NaAgCl2 in P3m1 by MACE-MPA-0 (machine-learned potential) → B0 20 GPa